Calculated properties

TaNbO5 [Cm, #8], strained +3% in shear between [001] and [010] by MACE-MPA-0 (machine-learned potential) → strain energy 1.385 meV/atom, shear component of the stress tensor 0.775 GPa
La4AsSe7 [P-4m2], on the lattice of La4AsTe7 by SG4 → electronic density of states near the Fermi level (within about 0.4 eV) 0.220 states/eV per atom
Cd2ZnSe2Te [I-4m2] by AM05 (remark: without LO-TO splitting) → highest-frequency Γ mode without LO–TO splitting 201 cm^-1
SrNiSb2O6 [R3], on the lattice of SrPdSb2O6 by r²SCANh (remark: doubtful: the k-points may have missed a band edge, or a crossing of bands) → computed energy band gap 2.1 eV
Ba3WO6 (tribarium tungstate) [Fm-3m, #225], P = 5 GPa by HSE06 hybrid DFT → atomic volume 17 Å³/atom
In3GaAs4 [I4/mmm, #139], P = 2 GPa by r2SCAN meta-GGA → atomic volume 22 Å³/atom
Au6Si2O7 [P2/c, #13] by r²SCAN+D4 → computed energy band gap 0.0 eV
PdIn2F5 [P4/mmm], +2% biaxial strain in the (001) plane, other dimensions held by r2SCAN meta-GGA → optical constant n at 193 nm 1.118, extinction coefficient k at 193 nm 1.274
In3Te2S2 [C2/m] by MACE-MPA-0 (machine-learned potential) → min. optical phonon freq. at Γ (imag. as negative) 27.73 cm^-1
Li4Sc3InTe8 [C2/m, #12] by HISS+SOC → computed energy band gap 0.5 eV
Zr2ScFe2Cu [I4mm, #107] by PET-OMAD-S (machine-learned potential) → atomic volume 16 Å³/atom
WMoRu5Ag [Amm2, #38], +2.4% isotropic strain within the (001) plane by r2SCAN meta-GGA → lattice parameter along the a axis 4.488 Å, lattice parameter b 5.669 Å, unit-cell edge length c 9.306 Å, D_calc 12.53 g/cc, mean nearest-neighbor separation 2.675 Å, smallest first-neighbour distance of ruthenium 2.626 Å